DFT (r2SCAN) predicts that the MgZnS2(110) surface in I-42d, #122 (9.8 Å thick) has an average nearest-neighbor distance of 2.321 Å, a slab thickness between the outermost nuclei of 8.119 Å and a closest atom–atom distance of 2.237 Å. hybrid DFT (HSE06) gives the (110) surface of Pb3Sn2S3Se2 in I4mm (5.9 Å film) an average nearest-neighbor distance of 2.658 Å, a slab thickness between the outermost nuclei of 2.940 Å and a closest atom–atom distance of 2.550 Å. DFT (r2SCAN) gives the Ag9Cu(110) surface in Pmmm, #47 (6.9 Å thick) an average nearest-neighbor distance of 2.805 Å, a slab thickness between the outermost nuclei of 4.704 Å and a closest atom–atom distance of 2.598 Å. DFT (r2SCAN) gives the RuRh4(10-11) surface in R-3m, #166 (9.2 Å thick) an average nearest-neighbor distance of 2.600 Å, a slab thickness between the outermost nuclei of 8.521 Å and a closest atom–atom distance of 2.570 Å. DFT-PBEsol predicts that a (10-10) film of La3IrNi2Zn3 (ca. 12 Å thick, in the ordered crystal's own setting, outermost La sites occupied by Pr) has an average nearest-neighbor distance of 2.675 Å, a distance between the outermost atomic planes of 10.90 Å and a nearest-neighbour distance from a substitution site to the rest of the slab of 2.687 Å. DFT (r2SCAN) gives the Y3CuAl5(10-10) surface in P-62m, #189 (12.0 Å thick) an average nearest-neighbor distance of 2.754 Å, a slab thickness between the outermost nuclei of 10.82 Å and a closest atom–atom distance of 2.672 Å. DFT (r2SCAN) predicts that the Zr6MoRh(100) surface in I4/mmm, #139 (4.6 Å thick) has an average nearest-neighbor distance of 2.736 Å, a slab thickness between the outermost nuclei of 2.328 Å and a closest atom–atom distance of 2.626 Å. DFT-PBEsol gives the (11-20) surface of LiTbSe2 in R-3m (6.0 Å film) an average nearest-neighbor distance of 2.692 Å, a slab thickness between the outermost nuclei of 4.073 Å and a closest atom–atom distance of 2.556 Å. hybrid DFT (HSE06) predicts that the (010) surface of In2AlNP2 in Imm2 (9.8 Å film) has an average nearest-neighbor distance of 2.250 Å, a slab thickness between the outermost nuclei of 8.604 Å and a closest atom–atom distance of 1.932 Å. DFT-PBEsol predicts that the PrFe2Si2(101) surface in I4/mmm, #139 (7.3 Å thick) has an average nearest-neighbor distance of 2.301 Å, a slab thickness between the outermost nuclei of 6.464 Å and a closest atom–atom distance of 2.205 Å. DFT (r2SCAN) gives the Ta2Nb9(001) surface in C2/m, #12 (18.6 Å thick) an average nearest-neighbor distance of 2.762 Å, a slab thickness between the outermost nuclei of 17.48 Å and a closest atom–atom distance of 2.595 Å. DFT (r2SCAN) gives the Fe3Ga2(10-11) surface in R-3m, #166 (8.3 Å thick) an average nearest-neighbor distance of 2.447 Å, a slab thickness between the outermost nuclei of 7.949 Å and a closest atom–atom distance of 2.387 Å. DFT-PBEsol gives the scheelite-type europium(II) molybdate(001) surface (5.8 Å thick) an average nearest-neighbor distance of 1.883 Å, a slab thickness between the outermost nuclei of 4.666 Å and a closest atom–atom distance of 1.759 Å. hybrid DFT (HSE06) gives the scheelite lutetium niobate(001) surface (10.7 Å thick) an average nearest-neighbor distance of 1.916 Å, a slab thickness between the outermost nuclei of 9.983 Å and a closest atom–atom distance of 1.820 Å. DFT (r2SCAN) predicts that the RhCuSe4(100) surface in P2/m, #10 (9.6 Å thick) has an average nearest-neighbor distance of 2.417 Å, a slab thickness between the outermost nuclei of 7.783 Å and a closest atom–atom distance of 2.381 Å. DFT-PBEsol predicts that a (010) film of FeCoSi (~7 Å thick, outermost Co replaced by Hf) has an average nearest-neighbor distance of 2.314 Å, a distance between the outermost atomic planes of 7.084 Å and a nearest-neighbour distance from a substitution site to the rest of the slab of 2.529 Å. DFT (r2SCAN) predicts that the LaZr2Ir2(100) surface in I4/mmm, #139 (4.5 Å thick) has an average nearest-neighbor distance of 2.591 Å, a slab thickness between the outermost nuclei of 2.413 Å and a closest atom–atom distance of 2.467 Å. DFT (r2SCAN) gives the AgCuIn2S4(100) surface in I-42m, #121 (8.5 Å thick) an average nearest-neighbor distance of 2.346 Å, a slab thickness between the outermost nuclei of 8.997 Å and a closest atom–atom distance of 2.225 Å. DFT (r2SCAN) gives the Mg4LaIr2(100) surface in P42/mnm, #136 (12.6 Å thick) an average nearest-neighbor distance of 2.691 Å, a slab thickness between the outermost nuclei of 11.45 Å and a closest atom–atom distance of 2.559 Å. DFT (r2SCAN) gives the Au3SbBi2(100) surface in Cmcm, #63 (13.6 Å thick) an average nearest-neighbor distance of 2.840 Å, a slab thickness between the outermost nuclei of 11.43 Å and a closest atom–atom distance of 2.794 Å. DFT-PBEsol predicts that the TiCo6Sn6(10-11) surface in P6/mmm, #191 (8.0 Å thick) (remark: doubtful) has an average nearest-neighbor distance of 2.524 Å, a slab thickness between the outermost nuclei of 6.955 Å and a closest atom–atom distance of 2.274 Å. DFT (r2SCAN) gives the Mg2Pd(101) surface in I4/mcm, #140 (6.3 Å thick) an average nearest-neighbor distance of 2.638 Å, a slab thickness between the outermost nuclei of 4.689 Å and a closest atom–atom distance of 2.599 Å. DFT (r2SCAN) gives the Hf8C2N3(100) surface in C2/m, #12 (10.5 Å thick) an average nearest-neighbor distance of 2.165 Å, a slab thickness between the outermost nuclei of 9.754 Å and a closest atom–atom distance of 2.055 Å. DFT-PBEsol gives the Mn3Sb2(10-11) surface in R-3m, #166 (9.0 Å thick) an average nearest-neighbor distance of 2.530 Å, a slab thickness between the outermost nuclei of 8.177 Å and a closest atom–atom distance of 2.433 Å. DFT (r2SCAN) gives the (100) surface of Ni2CuIn in I-4m2 (7.5 Å film) an average nearest-neighbor distance of 2.512 Å, a slab thickness between the outermost nuclei of 6.038 Å and a closest atom–atom distance of 2.478 Å. DFT-PBEsol predicts that the (001) surface of Cr2Hf2C3 in C2/m (14.5 Å film) has an average nearest-neighbor distance of 2.008 Å, a slab thickness between the outermost nuclei of 12.78 Å and a closest atom–atom distance of 1.849 Å. DFT-PBEsol predicts that the YMn2B2(100) surface in I4/mmm, #139 (3.4 Å thick) has an average nearest-neighbor distance of 2.073 Å, a slab thickness between the outermost nuclei of 2.779 Å and a closest atom–atom distance of 1.797 Å. DFT (r2SCAN) predicts that the InGa3N2As2(010) surface in Cm, #8 (5.4 Å thick) has an average nearest-neighbor distance of 2.081 Å, a slab thickness between the outermost nuclei of 4.746 Å and a closest atom–atom distance of 1.875 Å. DFT (r2SCAN) predicts that the CaMg6Y2(11-20) surface in P6/mmm, #191 (13.5 Å thick) has an average nearest-neighbor distance of 3.133 Å, a slab thickness between the outermost nuclei of 12.10 Å and a closest atom–atom distance of 2.952 Å. DFT (r2SCAN) gives the CaYAuGe(110) surface in F-43m, #216 (5.0 Å thick) an average nearest-neighbor distance of 2.937 Å, a slab thickness between the outermost nuclei of 3.332 Å and a closest atom–atom distance of 2.843 Å. DFT (r2SCAN) gives the (100) surface of AgAuCuSn in P21/m (10.2 Å film) an average nearest-neighbor distance of 2.717 Å, a slab thickness between the outermost nuclei of 8.946 Å and a closest atom–atom distance of 2.640 Å. DFT (r2SCAN) predicts that the LaIr2Al3(110) surface in Cmcm, #63 (12.3 Å thick) has an average nearest-neighbor distance of 2.571 Å, a slab thickness between the outermost nuclei of 12.08 Å and a closest atom–atom distance of 2.434 Å.